formula  system  method  remark  energy of the transition state relative to the neutral dangling bond alone, H2 in the gas and a hole at the valence edge of InP [eV]
In DB (neighbors: 2 P, 1 O) near the HfO2/InP(001) interface (In-terminated InP)  0.9 Å into the InP from interface 2, the lower cation-terminated (001) face of InP against HfO2, total charge +1, reaction: In-H + H in a bond of the channel → bare In + H2  DFT (r2SCAN)  one path at one site in one model; the bonds that change differ from those named; not checked against measurements  0.02